| formula | space group | system | functional | E_vac − E_VBM [eV] | expt. |
|---|---|---|---|---|---|
| alpha-quartz silica | No. 152 | (0001) facet, 9.2 Å film | SCAN | 8.7 | SiO2 (amorphous): ionisation energy 9.4 eV |